Zn2SnO4 in P4122, interstitial H by DFT (r2SCAN) -> nearest-neighbour distance dNN of H (neighbour: O), charge +1 0.99 angstrom